r2SCAN meta-GGA predicts that Zr3PdPt2In2Al (Amm2) has a mean atomic volume of 18.9 Å³ per atom.

r2SCAN meta-GGA gives YRh4In3 (R-3m) a partial DOS of Y 4d states at E_F per eV and Y atom of 0.27, a partial DOS of Rh 4d states at E_F per eV and Rh atom of 0.52, a partial DOS of In 5s states at E_F per eV and In atom of 0.014 and a partial DOS of In 5p states at E_F per eV and In atom of 0.25.